First-principles data

Crystal & Space group & Case & Method & Remark & Result \\
\hline
orthorhombic Ir₆Cu₃MgZn₂ & No. 35 & - & DFT-PBEsol & doubtful: it relaxed to a cell whose proportions differ from the given one's by over 8% & density of states within about 0.4 eV of the Fermi level 0.716 states/eV per atom; shear modulus (Hill average) 98.08 GPa; Young's modulus (Hill average) 252.8 GPa; highest zone-centre vibration of the computed cell 311.8 cm⁻¹; energy of mixing from Ir2CuZn and Ir2CuMg in the P4mm structure -7.785 meV/atom; Poisson's ratio (Hill average) 0.288 \\
monoclinic Ba₂AuIn₃ & No. 8 & at a pressure of 4 GPa & DFT-PBEsol & - & lowest optical phonon at the zone centre (negative if imaginary) 53.38 cm⁻¹ \\
trigonal AlBiCl₆ & No. 149 & - & MN12-SX & - & calculated band gap 4.67 eV \\
tetragonal LaAgN & No. 129 & - & HISS & - & bulk modulus 92 GPa \\